Compound	System	Theory	Remark	Forward rate per second, log10, at T = 125 °C	Forward rate per second, log10, at T = 400 °C
Si-centred dangling bond with O₂Si back-bonds near the interface of SiO2 on Si(001), model #2	0.9 Å into the amorphous SiO2 from interface 1, total charge 0, reaction: Si-F → bare Si + F in a nearby bond	HISS + transition-state theory with a kT/h prefactor	one path at one site in one model; a route with other bond changes is lower; not checked against measurements	-28.6	-11.4